Calculated properties

crystal & symmetry & system & theory & remark & result \\
\hline
wurtzite GaN & P63mc & Si on N's site, net spin 0 μB at charge +5 and 1 μB at charge +4 & HSE06 + one-dimensional multiphonon theory & it has rearranged away from the named sites; one charge is never the lowest (negative U); the same atoms are lower as another defect; an unsure charge correction; the carrier changes its orbital on the way; the repulsion is overstated; such values missed their lab check badly, and real capture can be far faster & direct multiphonon hole capture cross-section at 300 K, charge state +4 7.6e-22 cm²; direct multiphonon hole capture cross-section at 150 K, charge state +4 5.1e-24 cm²; direct multiphonon hole capture cross-section at 450 K, charge state +4 7.6e-21 cm²; nonradiative hole capture coefficient at 300 K, direct multiphonon emission, for a centre initially in charge state +4 7.7e-15 cm³/s; E$_a$(σ$_p$) near 300 K, q = +4 before capture 0.16 eV \\
an isolated pair of neutral Zn and Lu atoms & - & lowest electronic state found, spin-unrestricted & scalar-relativistic r2SCAN & - & expectation value of S² at a separation of 0.8 Å 3.76; expectation value of S² at a separation of 0.9 Å 3.76; expectation value of S² at a separation of 1 Å 3.77; expectation value of S² at a separation of 1.1 Å 3.77; expectation value of S² at a separation of 1.2 Å 3.76; expectation value of S² at a separation of 1.3 Å 3.76 \\
cubic W (wolfram) & Im$\bar{3}$m & free-standing 0.46 nm thick (111) film, 5-atomic-layer-thick film & RPBE on rescaled r2SCAN geometries & not checked against measurements & E − E$_{bulk}$ per atom at 0 K 1.464 eV per atom; excess energy normalized by the nominal surface area at 0 K 3.31 J/m^2 \\
amorphous Si$_3$N$_4$ with 4.3 NH$_2$ and 4.3 NH per 100 Å² of surface & - & reaction [C6H5S]* + Ru(tmm)(CO)3 → [C6H5S]Ru(tmm)(CO)2* + CO (Ru(tmm)(CO)3 = tricarbonyl(trimethylenemethane)ruthenium) at a full inhibitor layer of benzenethiol (bound by PhSH + NH2* → C6H5S* + NH3; 3.4 per nm²), less one molecule per cell,, 10 Pa gas pressure, 1.16 nm² cell & transition-state theory on HSE06-D3(BJ)//r2SCAN+rVV10 & not checked against measurements; its edge-sharing tetrahedra may be unusually reactive; no saddle was found; one patch of a glass that a learned potential made; the products lie above the transition state; the slab has a lower form; with estimated vibrations & log10 of the net turnover frequency in s⁻¹ at 150 °C, neglecting competing reactions -18.9; log10 of the net turnover frequency in s⁻¹ at 250 °C, neglecting competing reactions -15.1; log10 of the net turnover frequency in s⁻¹ at 350 °C, neglecting competing reactions -12.5 \\
orthorhombic PdSi (palladium monosilicide) & Pnma & off-center O on Pd's site & RPBE & not checked against measurements & formation energy relative to the most stable O site in the extreme Pd-rich limit, where a native defect has zero formation energy 0.33 eV; formation energy relative to the most stable O site in the extreme Si-rich limit, where a native defect has zero formation energy 0.00 eV; formation energy relative to the most stable O site, at the midpoint of the chemical potential range 0.00 eV \\
c-boron nitride & - & Cl-for-N substitution (Cl$_{\mathrm{N}}$), charge state +1, 1 unpaired electron, free-carrier scattering neglected, defect concentration 1 × 10²⁰ cm⁻³, T = 300 K, RTA & r2SCAN + T-matrix and Boltzmann transport & this method missed its lab check on dopants that give free carriers; the defect's scattering is probably a little low; leaves out scattering by the defect's spin or reorientation & frequency at which the cumulative κ$_L$ reaches 50% of its total 6.3 THz; phonon mean-free-path threshold below which 50% of heat conduction occurs 510 nm \\
aqueous cleavage of the Si-O bond of Si(OH)3-OSO2OH (a cluster model of SiO2 in sulfuric acid) by water (helped by H3PO4) & - & explicit solvation by 3 further H2O, 1 mol dm⁻³ etchant, associative mechanism as an alternative to the lowest route found & ωB97M-V/C-PCM//B3LYP-D4 & this method missed its lab check & Gibbs free energy barrier at 25 °C (largest rise from the reactants or any preceding minimum) 36.9 kJ mol⁻¹ \\
neutral In atom interacting with a neutral Ta atom in vacuum & - & lowest state found, E(AB) − E(A) − E(B) & scalar-relativistic LDA & not checked against measurements; lacks spin-orbit coupling, which matters here & interaction potential at an internuclear distance of 1.8 Å 7.699 eV; interaction potential at an internuclear distance of 2 Å 1.855 eV; interaction potential at an internuclear distance of 2.2 Å -0.639 eV; interaction potential at an internuclear distance of 2.4 Å -1.961 eV; interaction potential at an internuclear distance of 2.6 Å -2.522 eV \\
an extra Zn atom in amorphous SiOₓ with x = 1.75 & - & charge 0, mean over cells' lowest sites & r2SCAN+rVV10 on r2SCAN geometries & not checked against measurements; the glass is a bond-switching model & formation energy with μ_Zn = E(bulk Zn) 1.31 eV; solution energy relative to a free Zn atom -0.37 eV \\
a free-standing (010) film of 8 cation layers cut from monoclinic (P21/c) Hf0.5Zr0.5O2 & - & Hf and Zr in alternate planes, bare & LDA on r2SCAN+rVV10 geometries & not checked against measurements & γ$_{surf}$ (mean of both faces) 1.67 J/m^2; energy with respect to the bulk monoclinic (P21/c) phase 344.9 meV per cation; unsigned vacuum potential jump ΔV$_{vac}$ between opposite faces 0.03 eV \\
gas-phase reaction SiH3(NMe2) + HF → SiH2F(NMe2) + H2 & - & - & transition-state theory on r2SCAN-D4//PBE0-D3(BJ) & not checked against measurements; the barrier from the reactants' complex may be much higher & log10 of the effective first-order rate constant in s⁻¹ for 100 Pa of coreactant at 200 °C -6.7; log10 of the effective first-order rate constant in s⁻¹ for 100 Pa of coreactant at 300 °C -5.1; log10 of the effective first-order rate constant in s⁻¹ for 100 Pa of coreactant at 400 °C -3.9 \\
clean TiN(100) slab & - & etch step *NH + HBr(g) → Br (on 1 Ti) + *NH-H (HBr splitting its H-Br bond; once the site has reacted with 1 HBr), surface unit cell of 1.16 nm² & RPBE//r2SCAN+rVV10 & not checked against measurements & barrier height measured from the adsorbed state 0.58 eV; ΔE$_{TS}$ (relative to the separated reactants) 0.40 eV; activation barrier in the reverse direction 0.62 eV \\